Simulation summary

r²SCAN + SOC gives Cr3MnRh4 (space group I4/mmm) a manganese orbital moment m$_{orb}$ for S ∥ c of 0.016 Bohr magnetons and an orbital contribution to the Mn magnetic moment with spins oriented along the a axis of 0.018 Bohr magnetons.
r²SCAN+U+rVV10 gives F$_2$FeO$_2$ (space group P$\bar{1}$) a principal component of the electric field gradient at the iron site of 15.3 ×10²¹ V/m², an asymmetry parameter η of the Fe EFG tensor of 0.41, a principal component of the electric field gradient at the oxygen site of 14.4 ×10²¹ V/m², an asymmetry parameter η of the O EFG tensor of 0.01, a size of the O NMR quadrupolar coupling C$_Q$ of 8.91 MHz and a highest pure quadrupole resonance frequency of oxygen of 2.67 MHz.
r²SCAN + SOC predicts that IrNi$_4$Pt$_4$ (space group I4/mmm) has a MAE per unit volume of 8.35 MJ/m³, a MAE of 1.3 meV per magnetic atom, a μ₀H_a of 34 T, a magnetic hardness parameter of 5.27 and an upper limit of the energy product of 75 kJ/m³.
DFT (r2SCAN) predicts that Pd2PtTe2 (space group Ibam) has a principal component of the electric field gradient at the platinum site of -8.67 ×10²¹ V/m² and an asymmetry parameter η of the Pt EFG tensor of 0.86.
DFT (r2SCAN) predicts that Ba$_2$IrO$_4$ (space group I4$_1$/acd) has an Ir-site μ$_{spin}$ magnitude (incl. SOC) of 0.30 Bohr magnetons.
DFT (r2SCAN) gives Cu$_2$O$_6$Sr$_3$ (space group I4/mmm) an AFM ordering temperature (T$_N$) of 122 K, a MFA critical temperature T$_c$ of 244 K and a magnon bandwidth of 116 meV.
DFT (r2SCAN) gives BPt$_3$Zn (space group C2/m) an asymmetry parameter η of the B EFG tensor of 0.23.
r²SCAN+U gives CrMnO$_6$Sr$_2$ (space group Fm$\bar{3}$m) a principal component of the electric field gradient at the strontium site of 0.78 ×10²¹ V/m², an asymmetry parameter η of the Sr EFG tensor of 0.00, a size of the Sr NMR quadrupolar coupling C$_Q$ of 5.73 MHz, a highest pure quadrupole resonance frequency of strontium of 0.955 MHz, a principal component of the electric field gradient at the manganese site of 0.00 ×10²¹ V/m² and a principal component of the electric field gradient at the chromium site of 7.01 ×10²¹ V/m².
r²SCAN + SOC gives NiRh$_4$ (space group Immm) a MAE per unit volume of 0.24 MJ/m³, a MAE of 0.098 meV per magnetic atom, a μ₀H_a of 1.9 T, a magnetic hardness parameter of 1.78 and an upper limit of the energy product of 19 kJ/m³.
DFT (r2SCAN) predicts that OsPdSb$_2$Ti$_2$ (space group I$\bar{4}$2d) has a size of the Os NMR quadrupolar coupling C$_Q$ of 27.7 MHz and a highest pure quadrupole resonance frequency of osmium of 13.8 MHz.
DFT (r2SCAN) gives La$_4$Ni$_3$Pt (space group Pmm2) a principal component of the electric field gradient at the platinum site of 20.4 ×10²¹ V/m² and an asymmetry parameter η of the Pt EFG tensor of 0.03.
DFT (r2SCAN) predicts that O$_{24}$P$_6$Ti$_3$W (space group R3) (T = 300 K) has an a-axis lattice thermal conductivity of 1.6 W/m-K and a lattice thermal conductivity along the b axis of 1.6 W/m-K.
r²SCAN + SOC predicts that MnSe$_6$Ta$_2$ (space group C2/m) has an orbital moment μ$_L$ of Mn for b-axis magnetisation of 0.020 Bohr magnetons, a Mn orbital magnetic moment (spin quantization axis along [1 0 −0.56]) of 0.027 Bohr magnetons and a Ta orbital magnetic moment (spin quantization axis along [1 0 −0.56]) of -0.019 Bohr magnetons.
DFT (r2SCAN) predicts that Al$_2$IrMn$_2$Ni$_2$Pt (space group P$\bar{4}$m2) has a size of the Ir NMR quadrupolar coupling C$_Q$ of 13.0 MHz, a highest pure quadrupole resonance frequency of iridium of 6.51 MHz, a principal component of the electric field gradient at the platinum site of 1.49 ×10²¹ V/m² and an asymmetry parameter η of the Pt EFG tensor of 0.00.
r²SCAN+rVV10 with HSE06 band edges gives AgScSe$_2$ (10$\bar{1}$0) on a SnS (100) substrate (remark: this method missed its lab check) a VBO (AgScSe$_2$ relative to SnS) of -0.21 eV and a CBO (AgScSe$_2$ relative to SnS) of 0.02 eV.
r²SCAN with HSE06 band edges predicts that antisite Cd on the N sublattice ($\mathrm{Cd_{N}}$) in CCdN$_2$ (space group R$\bar{3}$m) (remark: further charges may be stable) has a mean phonon energy ħω for hole capture at q = 0 of 47 meV, a lower bound on the Huang–Rhys factor S for hole capture in charge state 0 of 14.0 and a classical activation barrier to radiationless hole capture at a centre of charge 0 of 0.72 eV.